- polar orthorhombic (Pca21) HfO2 with Zr on 75% of the cation sites, with the dopants filling adjacent cation planes in turn, normal to the polar phase's b axis, stress-free, Zr24Hf8O64 cell, uniform polarization reversal with the polar and spacer layers swapping roles: r2SCAN+rVV10 (remark: not checked against measurements) end-point energy difference of the switching path (final minus initial) at fixed dopant arrangement 0.0 meV per formula unit, half the switched polarization along c 53.8 μC/cm2
- YAG (Al₅Y₃O₁₂), Mg interstitial (Mgᵢ), Δμ_i = 0 for all elements, relative to the elemental phases: HSE06 (remark: a lower state may be missing; not checked against measurements) formation energy for E_F in the middle of the band gap 0.82 eV, q minimizing the formation energy E_f(q) at E_F = E_g/2 above the VBM 2 e, defect formation energy ΔH_D,q (q = +2, E_F = E_V) -5.47 eV, defect formation energy ΔH_D,q (q = +1, E_F = E_V) 0.17 eV